Calculated properties

## IrCuGa3 (C2/m)
r²SCAN results
interband ε2 (0.5 eV): 44
interband ε2 (0.75 eV): 33
interband ε2 (1 eV): 27
interband ε2 (1.25 eV): 23
interband ε2 (1.5 eV): 18
interband ε2 (2 eV): 18